Simulation summary

PW91 gives the (110) surface of Hf2Pd (I4/mmm) (11.5 Å film) (remark: doubtful: it includes the strain energy of another functional's geometry) an E<sub>surf</sub> of 1.82 J/m2. r2SCAN meta-GGA gives the (110) surface plane of NiCu<sub>2</sub>Al (F-43m) (d<sub>slab</sub> = 10.1 Å) an E<sub>surf</sub> of 1.78 J/m2. PET-OMAD-S (machine-learned potential) predicts that the (100) surface plane of orthorhombic lanthanum indium oxide (d<sub>slab</sub> = 5.9 Å) has an E<sub>surf</sub> of 0.83 J/m2. Experimentally, Ta (Im-3m) has a mean surface energy of 2.5 J/m² (solid-vapor, at the melting point). DFT (PBE) predicts that the (110) surface plane of tantalum metal (Ta) (Im-3m) (d<sub>slab</sub> = 9.3 Å) (remark: doubtful: it includes the strain energy of another functional's geometry) has an E<sub>surf</sub> of 2.34 J/m2. r2SCAN+D4 predicts that the (010) surface of Mg2Zn3Te5 (R3m) (6.6 Å film) has an E<sub>surf</sub> of 0.41 J/m2. PBEsol+U predicts that the (0001) surface plane of corundum vanadium trioxide (d<sub>slab</sub> = 9.5 Å) (remark: doubtful: it includes the strain energy of another functional's geometry) has an E<sub>surf</sub> of 2.06 J/m2. AM05 gives the (010) surface plane of NbMo (Cmmm) (d<sub>slab</sub> = 11.5 Å) (remark: doubtful: it includes the strain energy of another functional's geometry) an E<sub>surf</sub> of 2.84 J/m2. DFT (PBEsol) predicts that the (101) surface plane of tetragonal diplatinum silicide (d<sub>slab</sub> = 9.8 Å) has an E<sub>surf</sub> of 1.53 J/m2. In the lab, Ti (phase not stated) shows a mean surface energy of 1.7 J/m² (high temperature, printed temperature unit doubtful). MACE-MPA-0 (machine-learned potential) predicts that the (0001) surface plane of omega-titanium (d<sub>slab</sub> = 13.2 Å) has an E<sub>surf</sub> of 2.39 J/m2. PET-OMAD-S (machine-learned potential) gives the (110) surface of Zr2PtCu (P4/mmm) (4.7 Å film) an E<sub>surf</sub> of 1.52 J/m2. WC predicts that the (0001) surface plane of Pt<sub>2</sub>Ga<sub>3</sub> (P-3m1) (d<sub>slab</sub> = 15.6 Å) (remark: doubtful: it includes the strain energy of another functional's geometry) has an E<sub>surf</sub> of 1.17 J/m2. DFT (PBEsol) predicts that the (010) surface plane of orthorhombic molybdenum nickel boride (d<sub>slab</sub> = 4.5 Å) (remark: doubtful: it includes the strain energy of another functional's geometry) has an E<sub>surf</sub> of 3.43 J/m2. r2SCAN+rVV10 gives the (11-20) surface of Fe3Co2Ni (P-3m1) (6.0 Å film) (remark: doubtful: it includes the strain energy of another functional's geometry) an E<sub>surf</sub> of 2.58 J/m2. In experiments on Nb (Im-3m), the mean surface energy is 2.1 J/m² (high temperature, near melting point). DFT (PBE) predicts that the (111) surface plane of niobium metal (Nb) (Im-3m) (d<sub>slab</sub> = 3.8 Å) (remark: doubtful: it includes the strain energy of another functional's geometry) has an E<sub>surf</sub> of 2.47 J/m2. PET-OMAD-S (machine-learned potential) predicts that the (100) surface plane of KAuS (Cmcm) (d<sub>slab</sub> = 9.4 Å) has an E<sub>surf</sub> of 0.18 J/m2. DFT (PBEsol) gives the (10-10) surface plane of wurtzite zinc(II) oxide (P6<sub>3</sub>mc) (d<sub>slab</sub> = 8.4 Å) an E<sub>surf</sub> of 0.99 J/m2.